With PBEsol, we obtain for Cs<sub>2</sub>NaSbClF<sub>5</sub> (space group I4mm) (remark: doubtful) a hole conductivity effective mass (directional harmonic mean) of 3.847 m_e.

With r²SCAN+D4, we obtain for CB4Cl6O (space group R3m) (at 0.5 GPa) (remark: doubtful) a hole conductivity effective mass (directional harmonic mean) of 5.912 m_e.

Calculations on ordered AgCl<sub>0.5</sub>I<sub>0.5</sub> (space group P3m1) with GFN1-xTB (tight binding) yield a hole conductivity effective mass (directional harmonic mean) of 0.923 m_e, a Hill-averaged shear modulus G<sub>H</sub> of 6.98 GPa, a VRH-averaged elastic modulus E of 19.75 GPa, a C11 of 50.11 GPa and a C12 of 34.18 GPa.

With r²SCAN, we obtain for GdCuF6 (space group R-3m) (on the lattice of LaCuF6) (remark: doubtful) a hole conductivity effective mass (directional harmonic mean) of 1.502 m_e.

With r²SCAN+D3(BJ), we obtain for SnGeS<sub>2</sub>Se<sub>2</sub> (space group Cm) ((100) in-plane biaxial strain of -1%) a hole conductivity effective mass (directional harmonic mean) of 0.600 m_e, an E(ε) − E(0) of 2.516 meV atom⁻¹ and an average in-plane normal stress (+ tensile, − compressive) of -1.716 GPa.

Calculations on Mg<sub>4</sub>SnSiO<sub>8</sub> (space group P3m1) with GLLB-SC yield a hole conductivity effective mass (directional harmonic mean) of 7.721 m_e.

Calculations on Cd<sub>2</sub>SnGeP<sub>2</sub>Sb<sub>2</sub> (space group C2) with LMBJ yield a hole conductivity effective mass (directional harmonic mean) of 0.109 m_e.

With r²SCAN+rVV10, we obtain for C<sub>4</sub>H<sub>8</sub>N<sub>2</sub>S<sub>2</sub> (space group C2/c) (remark: doubtful) a hole conductivity effective mass (directional harmonic mean) of 4.282 m_e.

Calculations on Cs<sub>2</sub>AuH<sub>5</sub> (space group I4mm) with MS2 yield a hole conductivity effective mass (directional harmonic mean) of 1.565 m_e.

With PBEsol, we obtain for YTaO<sub>4</sub> (space group Cmc2<sub>1</sub>) (uniaxial strain ∥ [001]: +3%, transverse dimensions constant) (remark: doubtful) a hole conductivity effective mass (directional harmonic mean) of 2.984 m_e.

With BEEF-vdW, we obtain for KYZnCl<sub>6</sub> (space group P312) (remark: doubtful) a hole conductivity effective mass (directional harmonic mean) of 3.633 m_e.

With r²SCAN+D3(BJ), we obtain for C<sub>5</sub>FeO<sub>5</sub> (space group C2/c) ((100) plane strained biaxially by +2.4%, remaining dimensions unchanged) (remark: doubtful) a hole conductivity effective mass (directional harmonic mean) of 7.065 m_e.